Simulation summary

HSE06 ΔSCF on r2SCAN+rVV10 geometries predicts that a C atom (bonded to H and 2 C; C-C 1.37 to 1.44 Å) of intact adsorbed MgCp2 on dried amorphous SiO2, with strained, exposed Si and 1.4 free OH per nm² (coverage 0.69 per nm²) (remark: its lab check passed, but had no case like this; one small patch, and a learned potential made the glass; the surface is metastable, as it has a lower form; partly dissociated, with a bond stretched by over 18%; at best metastable, as a reacted form is lower) has a C 1s binding energy (referenced to the vacuum level of the adsorbate-free surface, calibrated to one measured line) of 291.43 eV.

r2SCAN ΔSCF on r2SCAN+rVV10 geometries gives a C atom (in C8H10O2Ru; bonded to 2 H, C and Ru; one of 2 alike) of the adsorbed product of the step Ru(dmbd)(CO)3 → Ru(dmbd)(CO)2* + CO (dmbd = 2,3-dimethylbutadiene) on HfO$_2$(-111) (monoclinic, hydroxylated, 2.3 terminal OH nm⁻² + 2.3 bridging OH nm⁻²) (surface concentration Γ = 0.76 nm⁻²) (remark: its lab check passed, but had no case like this; the product may have lower forms) a C 1s binding energy (referenced to the vacuum level of the adsorbate-free surface, calibrated to one measured line) of 288.62 eV.